RPBE at r²SCAN's lattice run on corundum (Al2O3), C_O, C1-symmetric defect with net charge +2 finished: average distance between the defect C atom and 2 neighboring O atoms = 1.572 angstrom